Computed values

r²SCAN+rVV10 gives Y6IrTe5 (C2/m) an elastic constant C11 of 97.0 GPa, an elastic constant C12 of 29.7 GPa, an elastic constant C13 of 38.0 GPa, an elastic constant C22 of 97.2 GPa, an elastic constant C23 of 36.2 GPa and an elastic constant C33 of 90.9 GPa. r²SCAN predicts that TbNi4Cd (F-43m) has an elastic constant C11 of 221 GPa, an elastic constant C12 of 109 GPa and an elastic constant C44 of 76.0 GPa. r²SCAN gives Ag2BeSnS4 (No. 82) an elastic constant C16 of -0.3 GPa. r²SCAN+rVV10 predicts that CuAlP2Se6 (No. 146) has an elastic constant C11 of 116 GPa, an elastic constant C12 of 32.7 GPa, an elastic constant C13 of 4.0 GPa, an elastic constant C33 of 32.1 GPa, an elastic constant C44 of 7.9 GPa and an elastic constant C14 of -0.8 GPa. r²SCAN predicts that V2Fe3Ni3 (No. 47) has an elastic constant C11 of 222 GPa, an elastic constant C12 of 155 GPa, an elastic constant C13 of 154 GPa, an elastic constant C22 of 237 GPa, an elastic constant C23 of 142 GPa and an elastic constant C33 of 231 GPa. r²SCAN predicts that Bi2O(SO4)2 (No. 2) has an elastic constant C24 of -1.5 GPa, an elastic constant C25 of -1.7 GPa, an elastic constant C26 of -4.4 GPa, an elastic constant C34 of -4.3 GPa, an elastic constant C35 of -2.8 GPa and an elastic constant C36 of -3.3 GPa. r²SCAN gives ScTi2N2 (No. 71) an elastic constant C44 of 117 GPa, an elastic constant C55 of 125 GPa and an elastic constant C66 of 147 GPa. r²SCAN predicts that Ga4NbO8 (No. 12) has an elastic constant C46 of -10.5 GPa. r²SCAN+rVV10 predicts that ScTa2S6 (C2/m) has an elastic constant C44 of 47.6 GPa, an elastic constant C55 of 32.1 GPa, an elastic constant C66 of 25.9 GPa, an elastic constant C15 of 5.6 GPa, an elastic constant C25 of 10.9 GPa and an elastic constant C35 of 36.3 GPa. r²SCAN+U gives Mg2Cr2O7 (P-1) an elastic constant C11 of 162 GPa, an elastic constant C12 of 64.0 GPa, an elastic constant C13 of 61.2 GPa, an elastic constant C22 of 145 GPa, an elastic constant C23 of 53.6 GPa and an elastic constant C33 of 171 GPa. r²SCAN gives BaAl2SiS6 (No. 1) an elastic constant C44 of 23.5 GPa, an elastic constant C55 of 12.3 GPa, an elastic constant C66 of 21.2 GPa, an elastic constant C14 of 5.0 GPa, an elastic constant C15 of -0.3 GPa and an elastic constant C16 of 3.6 GPa. r²SCAN predicts that Sr3Al2SnGe (No. 44) has an elastic constant C11 of 103 GPa, an elastic constant C12 of 16.6 GPa, an elastic constant C13 of 20.8 GPa, an elastic constant C22 of 70.7 GPa, an elastic constant C23 of 20.4 GPa and an elastic constant C33 of 88.1 GPa.